DFT results

## Fe2O(CO3)2 [P321, no. 150]
r2SCAN+U results
m_h* (ab plane): 8.8 m0
hole eff. mass (c direction): 7.6 m0

## YBi2ScO6 [R3]
r2SCAN results
m_h* (ab plane): 5.6 m0
hole eff. mass (c direction): 3.8 m0

## NaSr2GaP3 [C2/m, no. 12]
r2SCAN results
m_h* (∥ b): 0.27 m0
hole effective mass along the a axis: 0.51 m0
out-of-plane hole effective mass (⊥ ab): 48 m0

## C5H13N3O3 [P-1, no. 2]
r2SCAN+rVV10 results
hole effective mass at 14° from [110]: 14 m0
hole effective mass at 16° from [1−10]: 36 m0

## CuBSeS [Cc, no. 9]
r2SCAN results
hole effective mass at 6° from the normal to the bc plane: 0.23 m0
m_h* (∥ b): 0.83 m0
hole effective mass at 6 degrees from the crystallographic c direction: 2.0 m0

## VPO4 [Cc]
r2SCAN+U results
hole effective mass at 5° from [10−1]: 3.1 m0
effective hole mass m_h parallel to [101]: 3.3 m0
m_h* (∥ b): 3.4 m0

## C10H2I2O2S2 [P21/c]
r2SCAN+rVV10 results
m_h* (25° from a): 0.83 m0
hole effective mass at 24° from [101]: 1.8 m0
m_h* (∥ b): 15 m0

## C9H17B9FeO2 [P-1, no. 2]
r2SCAN+rVV10 results
hole effective mass at 19° from [01−1]: 17 m0
hole effective mass at 24° from [1−1−1]: 45 m0

## Fe15O16 [C2/m]
r2SCAN+U results
effective hole mass m_h parallel to [101]: 5.1 m0

## C8H8O2S2 [P-1]
r2SCAN+rVV10 results
hole effective mass at 5° from [101]: 3.2 m0
hole effective mass at 24° from the normal to the bc plane: 5.3 m0
hole effective mass at 3° from the b axis: 24 m0

## NiTiO3 [P1]
r2SCAN+U results
effective hole mass m_h parallel to [110]: 2.4 m0
hole effective mass at 4° from [1−10]: 46 m0

## RbSb [P21/c]
r2SCAN+rVV10 results
m_h* (∥ b): 0.55 m0
m_h* (4° from a): 3.4 m0
valence-band hole effective mass at an angle of 4° to the reciprocal axis c*: 12 m0